Crystal	Symmetry	Case	Theory	Result
CaAg₆Ga₂	P4/mmm	-	r²SCAN	bulk elastic modulus 82 GPa
Ta₂TiWCo₈	P4̄m2	at 4 GPa	r²SCAN	net spin moment 1.01 μB per atom
Ga5As2Bi3	I-4m2	on the lattice of Ga5As2Sb3	r²SCAN	density of states within about 0.2 eV of the Fermi energy 0.026 states/eV per atom
Yb2AgAuIn4	Amm2	-	PBEsol	theoretical energy gap 0.00 eV